First-principles data

| Crystal | System | Theory | Result |
|---|---|---|---|
| bare anatase TiO2(101) | reaction SiCl4 → SiCl3* + Cl* (dissociative adsorption), 1.16 nm² cell | r2SCAN+rVV10 | Si-O distance at the transition state (a bond that the reaction forms) 2.35 Å; Cl-Ti distance at the transition state (a bond that the reaction forms) 2.79 Å; Si-Cl distance at the transition state (a bond that the reaction breaks) 2.10 Å |
| α-cristobalite SiO2(101) with 4.9 OCH3 per nm² | etch step (*O)3Si(OCH3) + H2O(g) → (*O)2Si(OCH3)(OH) + *OH (H2O breaking the Si-O back bond), 1.63 nm² cell | r2SCAN+rVV10 | Si-O distance at the transition state (a bond that the reaction forms) 1.79 Å; O-H distance at the transition state (a bond that the reaction forms) 1.28 Å; O-H distance at the transition state (a bond that the reaction breaks) 1.15 Å; Si-O distance at the transition state (a bond that the reaction breaks) 2.02 Å; lower bound on the transition state's imaginary frequency 790 cm-1 |